First-principles data

orthorhombic La3Pt2Pd2Ge4 [Immm, orthorhombic] was studied in r2SCAN, where its density of states within about 0.4 eV of the Fermi level equals 0.616 states/eV per atom.

Within HSE06, V_{Pd}^× in tetragonal Pd2AgCu5 [I4/mmm, tetragonal] (32 atoms per supercell) is found to have a density of states within about 0.4 eV of the Fermi level of 0.232 states/eV per atom.